DFT results

tetragonal Ti2CrPt9 (space group No. 123), -1% isotropic strain within the (110) plane by GGA-PBEsol => out-of-plane strain normal to (110) 0.851 %